Simulation summary

* ordered In₁.₅Al₀.₅O₃ (R3̄), 12% unlike-species pairs, R3 ordering: GGA-PBEsol electron band mass 0.20 m_e
* ordered Sn₀.₁₂₅Si₀.₈₇₅C (R3m), +2% biaxial strain parallel to (0001): GGA-PBE electron band mass 0.43 m_e
* BiTaBr₈ (P2/m): optB88-vdW (remark: doubtful) electron band mass 0.58 m_e
* rhombohedral CsGeBr3 (R3m), on the lattice of CsGeCl3: PBE+D3 (remark: doubtful: the gap is so narrow that the bands may be inverted) electron band mass 0.06 m_e